Simulation summary

[r2SCAN+U] Li12Fe16SiO32 (P-43m): volume = 10 Å³/atom
[r2SCAN+rVV10] GdGe16PTe30 (P1): volume = 33 Å³/atom